Calculated properties

## transition state of the gas-phase oxygen transfer Rh(Me-amd)(CO)2 + N2O → RhO(Me-amd)(CO)2 + N2, singlet path; Me-amd: N,N'-dimethylacetamidinate
ωB97X-D3(BJ) results
breaking N–O bond length: 1.63 Å
Mayer bond order (MBO) of the N–O bond being broken: 0.56
length of the forming Rh–O bond: 2.21 Å
forming-bond Rh-O Mayer BO: 0.51

## bare hexagonal La₂O₃(0001), ordered monolayer of the amine C12H27N (R-NH2 → RNH2*, R = dodecyl)
r2SCAN+rVV10 on rev-vdW-DF2 geometries results
remark: not checked against measurements; a small difference, which magnifies errors
energy change per molecule added on taking the packing density from 2.99 to 3.74 per nm² (negative if energy is released): -1.9 eV
energy change per molecule added on taking the packing density from 3.74 to 4.99 per nm² (negative if energy is released): -0.4 eV

## XeF2 adsorbed on bare GaN(10-10), coverage 1.01 per nm², intact
r2SCAN+rVV10 results
remark: at best metastable, as a reacted form is lower in r2SCAN+rVV10
deformation energy of the substrate: 0.14 eV
adsorbate preparation energy: 0.30 eV
interaction energy (E_int) of the distorted fragments, adsorbate and surface: -1.50 eV
change in nonlocal dispersion energy on adsorption: -0.25 eV
ΔE_ZPE on adsorption: 0.00 eV
ω_max of the adsorbate (harmonic): 489 cm⁻¹

## CH₃CH₂CH on a tetragonal MoSi₂(110) surface terminated by both Mo and Si atoms
rev-vdW-DF2 results
remark: this method missed its lab check
formation energy w.r.t. CH₄(g) + H₂(g): 1.57 eV

## sinoite (Si₂N₂O), oxygen–boron defect pair (ON–BSi), in its lowest form at each charge
DFT-HSE06 results
remark: not checked against measurements
lowest principal value of the force dipole tensor at defect charge q = 0 (positive when it dilates the crystal): -13.9 eV
median of the three elastic dipole tensor eigenvalues for the defect with charge 0 (positive when the crystal tends to expand): -6.8 eV
elastic dipole tensor, max. principal value (q = 0, > 0 for expansion): 2.6 eV

## zinc-blende SiGe (F-43m), interstitial Zn, an ordered alloy, charge +1, spin 1/2, about Td symmetry, nucleus: Ge with 4 Si at 2.40 Å, 4.81 Å from the atom with the most spin, mean of 4 alike
DD-PBE0 on HSE06 geometries results
atomic spin population (Voronoi partitioning): 0.001 electrons

## reaction Si3H8* → SiH3SiH2* + SiH3* on Ru/Si-terminated CsCl-type RuSi(110) precovered with 3.1 PF3 per nm², 0.97 nm² cell
harmonic transition-state theory on rev-vdW-DF2 results
remark: this method missed its lab check on clean surfaces' barriers; the saddle has no imaginary mode on a rigid slab; the barrier may be too low, as DFT didn't follow the whole path
common logarithm of the reaction probability per surface collision from the gas phase at 300 °C, layer blocking not included: 0.0

## hydroxylated α-Al2O3(0001), with 15.3 bridging OH per nm², C atom (in a molecule with no bond to the surface; bonded to 2 C and 2 Co) of intact adsorbed dicobalt hexacarbonyl tert-butylacetylene, coverage 0.73 per nm²
r2SCAN ΔSCF on r2SCAN+rVV10 geometries results
remark: its lab check passed, but had no case like this
EB(C 1s) (adsorbate-free surface E_vac = 0, calibrated to one experimental line): 289.41 eV

## gas-phase ligand-exchange reaction RuCl₄ + GeH₄ → RuHCl₃ + GeH₃Cl
CCSD(T)//ωB97X-D3(BJ) results
remark: not checked against measurements; a ground state's spin is unsure
H(products) − H(reactants) at 298 K: -54.9 kJ mol⁻¹

## WC-type TaN with Cu substituted on Ta sites at the (101̄2) twin boundary, one solute atom per 0.69 nm²
RPBE results
remark: not checked against measurements
change in Griffith work of interfacial separation per solute atom (Rice-Wang, negative if embrittling), solute at the energetically preferred site on either fracture surface: -1.29 eV

## t-BaTiO₃(001) (space group P4mm) between VN(001) electrodes in short circuit, 16 cation planes thick, ending in TiO2 below and BaO above, rock-salt VN strained to fit the film, abrupt single-domain model, polarized away from the top interface
RPBE on r2SCAN+rVV10 geometries results
remark: not checked against measurements; carriers spilled into the film in r2SCAN+rVV10, so barriers and fields reflect a pinned band edge, not the interface
out-of-plane E-field in the film (negative if depolarizing): 1.1 MV/cm

## rhombohedral LaAlO₃, gold-for-lanthanum substitution (AuLa)
DD-RSH-CAM results
remark: a charge may not be stable; the carriers may be the host's own
highest stable charge state: 2 e

## interstitial Sc in a-SiN:H with 20 at.% H, charge +3, Fermi level at mid-gap, mean over cells' lowest sites
DD-PBE0 on r2SCAN geometries results
remark: not checked against measurements; the glass is a bond-switching model
solution energy (atomic Sc reference): -3.20 eV

## 4H-SiC (P63mc), Si on C's site next to Ti on Si's site, 4H polytype, charge +1, spin 1/2, on the quasi-cubic site of C and the quasi-cubic site of Si, about C3v symmetry, nucleus: Si with 4 C at 1.84 to 1.98 Å and 1 Ti at 2.57 Å, 4.62 Å from the atom with the most spin, mean of 3 alike
r2SCAN on HSE06 geometries results
remark: the isotropic part lacks core polarization
Si-29 contact hyperfine constant: -4.27 MHz
axial spin-dipolar term b of the ²⁹Si A-tensor (A∥ = a_iso + 2b): -3.25 MHz

## a bilayer of ZrSSe (Se-Zr-S from the bottom) on HfSe2 in AbC AcB stacking, sites lettered from the bottom, anions in capitals, strained to a common lattice
rev-vdW-DF2 with spin-orbit coupling results
remark: not checked against measurements; rough, as the gap is nearly or fully closed
vacuum-aligned VBM at Γ (upper-side vacuum): -5.378 eV
share of the VBM partial charge density in layer 1 from the bottom: 99 %
share of the VBM partial charge density in layer 2 from the bottom: 1 %
conduction band minimum at M relative to the top vacuum level: -5.322 eV
projected weight of the lowest-energy conduction band state on layer 1 from the bottom: 1 %
projected weight of the lowest-energy conduction band state on layer 2 from the bottom: 99 %

## H-capped Si(110) (every first-layer Si bearing a single H), ordered monolayer of the alkyne C20H38 (Si-H* + R-C≡CH → Si-CH=CHR*, R = octadecyl), 3.19 molecules per nm², 2 per cell
r2SCAN+rVV10 on rev-vdW-DF2 geometries results
remark: this kind of calculation missed its lab check; such changes were mostly too negative
coating-induced work function change Δφ from the vacuum level shift under flat-band conditions: -0.78 eV

## reaction of the HF₂⁻ anion with MoO₂(OH)–OMoO₂OH (model compound for MoO₃) that cleaves the Mo–O linkage in water, 6 further explicit waters, etchant at 1 mol/L, a path on which the metal first binds the new group
PBE0-D3(BJ)/SMD//B3LYP-D4 results
remark: this method missed its lab check; includes the metal's uptake of water; the metal may hold too few waters; forms with a further bridge, which can be much lower, were left out
reactant-complex free energy at 25 °C, referenced to the free reactants: -20.7 kJ mol⁻¹
ΔG of TS1 for Mo-F bond formation at 25 °C with respect to the separate reactants: 1.1 kJ mol⁻¹
free-energy difference at 25 °C (first intermediate, with the bond intact and a non-water entering group attached to the metal, minus separated reactants): -40.2 kJ mol⁻¹
Gibbs free energy of TS2 (Mo–F bond formation with H transfer) relative to the separated reactants at 25 °C: -22.9 kJ mol⁻¹
Gibbs free energy of the second intermediate (bond intact, new non-water ligand on the metal) relative to the separated reactants at 25 °C: -47.1 kJ mol⁻¹
ΔG‡ for Mo-O bond cleavage via TS3 measured from the separated reactants at 25 °C: -16.5 kJ mol⁻¹

## bilayer of α-In2Se3-type Ga2Te3 (fourfold side down) in AbBcA CbBaC stacking, sites lettered from the bottom, anions in capitals
rev-vdW-DF2 with spin-orbit coupling results
remark: not checked against measurements; rough, as the gap is nearly or fully closed; a layer's own planes slip at some shifts, so it may keep its form only by symmetry
vacuum-aligned VBM at Γ (upper-side vacuum): -5.156 eV
share of the VBM partial charge density in layer 1 from the bottom: 2 %
share of the VBM partial charge density in layer 2 from the bottom: 98 %
conduction band edge at a fraction 0.96 of the Γ→M path, referenced to the vacuum level above the slab: -5.259 eV
projected weight of the lowest-energy conduction band state on layer 1 from the bottom: 84 %
projected weight of the lowest-energy conduction band state on layer 2 from the bottom: 16 %

## α-SnO (P4/nmm), vacancy–nitrogen defect pair (VO–NO), charge +1, C1 symmetry, local vibrational mode: the only one
HSE06 at r2SCAN's lattice results
remark: its lab check passed, but had no case like this
wave number within the harmonic approximation: 596 cm⁻¹

## B1 MgO, scandium–gallium defect pair (ScMg–GaMg), charge 0, atom: Sc with 6 O at 2.11 to 2.27 Å, part of the defect
HSE06 ΔSCF on r2SCAN geometries results
remark: such values missed their lab check, which had only other elements; less sure, as charge may have moved towards the hole
Sc 2p core-level binding energy shift relative to substitutional Sc on the Mg site in charge state +1: -2.15 eV

## pair of neighbouring C_S substitutional defects in the same plane of a free-standing 2H-WS₂ monolayer
DFT-HSE06 results
remark: not checked against measurements
formation energy when neutral (from graphite and α-S): 7.87 eV

## alpha-cristobalite SiO₂ (101) surface carrying 4.9 × 10¹⁴ single silanols/cm², band of the O-H stretch of hydrogen-bonded OH bonded to Si (the lower in wavenumber of 2 such; one mode per cell) at the reacting site before the step Ta-O-H* + HfCl4 → Ta-O-HfCl3* + HCl (earlier: TaCl5 binds at O-H and loses Cl as HCl, then H2O replaces the grafted group's Cl with OH, releasing HCl (four times)), 1.6 nm² cell
r2SCAN+rVV10 results
remark: such values missed their lab check in r2SCAN+rVV10; rough for a hydrogen-bonded group
anharmonic wavenumber ν̃_anh (Morse approximation): 2784 cm⁻¹

## Cu (Fm3̄m), kink in the step along [1-10] on the (110) surface, unreconstructed, from the vicinal (10 11 -2) surface with kinks 10.1 Å apart and terraces 9.4 Å wide, for the Cu atom with 6 neighbours within 3.03 Å
DFT-PBEsol results
outward displacement from the bulk position normal to the vicinal surface: -0.16 Å
average change from bulk in the lengths of bonds to neighboring atoms: -2.9 %
centroid of the occupied d-projected DOS with respect to EF: -2.33 eV

## β-Ga2O3 (C2/m), S on O's site next to S on O's site, charge +2, on the O site with 3 Ga at 1.84 to 1.94 Å, atom: O with 4 Ga at 1.90 to 2.09 Å, 3.0 Å from the defect
PBEsol ΔSCF on r2SCAN geometries results
remark: such values missed their lab check
O 1s core-level shift relative to the same site in the perfect crystal: 0.76 eV
O 1s BE shift referenced to the mean over O sites in the pristine host: 0.87 eV